First-principles data

Task: estimate the ωB97M(2)//PBE0-D3(BJ) result for the gas-phase reaction [BMe2Br]2 → 2 BMe2Br (remark: not checked against measurements; the dimer is a loose pair).
Answer: Δ_dissH(298 K) 12.5 kJ mol⁻¹

Q: What does r2SCAN-D4//PBE0-D3(BJ) give for the gas-phase reaction [InCl2(OMe)]2 → 2 InCl2(OMe) (remark: not checked against measurements)?
A: The Δ_dissH(298 K) is 231.6 kJ mol⁻¹.

Task: estimate the ωB97M-V//PBE0-D3(BJ) result for the gas-phase reaction [InFCl2]2 → 2 InFCl2.
Answer: Δ_dissH(298 K) 196.6 kJ mol⁻¹, reaction Gibbs free energy at 298 K and 1 bar 139 kJ mol⁻¹, reaction Gibbs free energy at 500 K and 1 bar 98 kJ mol⁻¹ and reaction Gibbs free energy at 700 K and 1 bar 56 kJ mol⁻¹

Q: What does optB88-vdW//PBE0-D3(BJ) give for the gas-phase reaction Sc2(N(CH3)2)6 → 2 Sc(N(CH3)2)3 (remark: not checked against measurements)?
A: The enthalpy change of dissociation at 298 K is 244.9 kJ mol⁻¹.